| crystal | symmetry | case | functional | remark | result | observed |
|---|---|---|---|---|---|---|
| Ca12SiGe3O4 | Pmm2, no. 25 | - | PBE+D3(BJ) | - | enthalpy of mixing ΔH_mix from the Imma end members Ca3SiO and Ca3GeO 0.128 meV per atom | - |
| NiSi2 (nickel disilicide) | Fm-3m, no. 225 | (111) surface plane, d_slab = 9.3 Å | PBE | - | density of states within about 0.2 eV of the Fermi energy 0.347 states/eV per atom | - |
| PtCo2Si6(001) slab | Immm, no. 71 | d_slab = 17.1 Å | PBE | doubtful: it includes the strain energy of another functional's geometry | γ_surf 1.73 J/m² | - |
| ordered Sc0.5Ga0.5N | P4/mmm, no. 123 | - | PBE0 | - | computed electronic band gap 1.15 eV | - |
| WMoS2Se2 | P-6m2, no. 187 | point defect Fe_Mo, 25% Fe doping | r2SCAN+D3(BJ) | - | unit cell dimension a 3.242 angstrom; c lattice constant 12.59 angstrom; average distance from the impurity site to the 6 nearest atoms 2.365 angstrom; volumetric strain based on volume per atom -0.268 % | - |
| ordered Hf0.5Ti0.5O2 | Pc, no. 7 | - | HSE06 | - | computed electronic band gap 4.82 eV | Hf0.5Ti0.5O2 (orthorhombic, Pbcn): optical gap 3.42 eV (film, annealed, indirect allowed transition, XPS Hf:Ti 0.38:0.62, optical absorption) |
| ZrGeO4 (zirconium germanate) | P4/nbm, no. 125 | neutral point defect F_i, calculated in a cell of 24 atoms | r2SCAN | - | total spin moment per cell 0.997 μB; largest on-site spin moment 0.067 μB | - |
| Ga2SbBi | I-42d | (110) surface, 6.7 Å film | PBE | - | mean nearest-neighbor separation 2.711 angstrom; slab thickness d between the centres of the outermost atoms 5.085 angstrom; closest atom–atom distance 2.684 angstrom | - |
| rock-salt magnesia(001) slab | - | d_slab = 4.3 Å | LDA (VWN) | doubtful: it includes the strain energy of another functional's geometry | γ_surf 1.24 J/m² | surface energy 1.2 J/m² ((001) face, extrapolated to 0 K) |
| SnGeSiN4 | Pm | - | r2SCAN | - | computed largest eigenvalue gap in the neighborhood of the Fermi level 2.158 eV; computed occupied-unoccupied gap 2.158 eV | - |
| Ca3SnTa4O14 | R-3m, no. 166 | - | PBE0 | doubtful: it includes the strain energy of another functional's geometry | enthalpy of mixing ΔH_mix from the Fd-3m end members Ca2Ta2O7 and Sn2Ta2O7 -4.322 meV per atom | - |
| GaAs (gallium(III) arsenide) | I-4m2, no. 119 | with +1% equibiaxial strain applied parallel to (001) | PBE | - | unit cell dimension a 4.119 angstrom; c lattice constant 5.719 angstrom | - |
| Na3In2CoO6 | C2/m, no. 12 | - | HSE06 | doubtful: it includes the strain energy of another functional's geometry | enthalpy of mixing ΔH_mix from the R-3m end members NaCoO2 and NaInO2 50.90 meV per atom | - |
| CrNbSe4 | - | two-dimensional crystal | HSEsol | - | computed electronic band gap 0.00 eV | - |
| Ga2AlN3(010) slab | Immm, no. 71 | d_slab = 4.2 Å | PBEsol | - | γ_surf 1.17 J/m² | - |
| SnHfO4 | Cmmm, no. 65 | neutral point defect Vac_O (next to 2 Hf and 1 Sn), calculated in a cell of 24 atoms | HSE06 | - | computed largest eigenvalue gap in the neighborhood of the Fermi level 3.428 eV; computed occupied-unoccupied gap 3.428 eV | - |